Simulation summary

compound, space group, theory, mixing energy relative to Ga₄PAs₂Sb and In₄PAs₂Sb in the Pm structure [meV atom⁻¹]
InGa3PAs2Sb, Pm, DFT-PBE, 40.95